{"formula": "C14H9F5N2O2", "sg": "P21", "xc": "r²SCAN+rVV10", "ΔE_hull [meV per atom]": 295, "E_coh [eV atom⁻¹]": 5.13, "crystallographic density Dx [g cm⁻³]": 1.78}
{"formula": "BaBiO2F", "sg": "P21/m", "xc": "r²SCAN shifted to the HSE06 gap", "refractive index at 589 nm for light polarized at 43° to a": 1.82, "principal index of refraction at λ = 589 nm with vibration direction 15° from c": 1.93, "nb(589 nm)": 1.95}
{"formula": "C4H7CdIN2OS2", "sg": "P21/c", "xc": "r²SCAN+rVV10", "number of electrons in occupied 5p states per I atom": 5.6, "VBM-referenced center of mass of the occupied I 5p partial DOS [eV]": -1.10}
{"formula": "Rh4InBi12", "sg": "Im-3", "xc": "r²SCAN+rVV10", "Rh 4d projected DOS at the Fermi level (states/eV per Rh atom)": 0.40, "In 5s projected DOS at the Fermi level (states/eV per In atom)": 0.037, "In 5p projected DOS at the Fermi level (states/eV per In atom)": 0.67, "Bi 6s projected DOS at the Fermi level (states/eV per Bi atom)": 0.055, "Bi 6p projected DOS at the Fermi level (states/eV per Bi atom)": 0.22}